Computed values

Compound, Space group, Theory, Remark, Result
Zn4Cs4As3P, "Imm2, orthorhombic", r2SCAN meta-GGA, doubtful, electron effective mass 0.38 mₑ
KHgF, P4/nmm, LMBJ, -, harmonic mean of the directional hole effective masses 0.279 mₑ